Calculated properties

clean Cu(111), ordered monolayer of the phosphonic acid C8H19O3P (R-PO(OH)2 → RPO3* + H2, R = octyl) / BEEF-vdW on rev-vdW-DF2 geometries (remark: this kind of calculation missed its lab check; at one density or more, includes a rearrangement of the surface) / packing density with the lowest energy per molecule (out of 3.64, 4.55 and 5.21) 4.55 molecules/nm²